DFT results

Calculations on As3Be2PSi2 (C2, No. 5) with r2SCAN yield an energy separation between the two highest valence bands of 0.00 eV.

With r2SCAN, we obtain for AuNpO5 (C2/m) an energy separation between the two highest valence bands of 0.28 eV.

Calculations on Cl3LiRbTl (P21/m, No. 11) with r2SCAN+rVV10 yield an energy separation between the two highest valence bands of 0.22 eV.

With r2SCAN+rVV10, we obtain for La7CoCl12 (R-3) an energy separation between the two highest valence bands of 0.00 eV.

Calculations on NaHF2 (Pnnm) with r2SCAN yield an energy separation between the two highest valence bands of 0.00 eV.

Calculations on F6LiMgTl (P42nm, No. 102) with r2SCAN yield an energy separation between the two highest valence bands of 0.00 eV.

With r2SCAN+rVV10, we obtain for C12H34Cl2N2O2 (P-1, No. 2) an energy separation between the two highest valence bands of 0.00 eV.

With r2SCAN+rVV10, we obtain for AlCl4Sb2Se2 (P-1, No. 2) an energy separation between the two highest valence bands of 0.73 eV.

Calculations on Mg2O3Zn (Cc, No. 9) with r2SCAN yield an energy separation between the two highest valence bands of 0.01 eV.

With r2SCAN+rVV10, we obtain for CdHg3S4 (Pmn21, No. 31) an energy separation between the two highest valence bands of 0.00 eV.

Calculations on C12H18N4O2 (C2/c, No. 15) with r2SCAN+rVV10 yield an energy separation between the two highest valence bands of 0.03 eV.

Calculations on P2S6SbTl (P21, No. 4) with r2SCAN+rVV10 yield an energy separation between the two highest valence bands of 0.00 eV.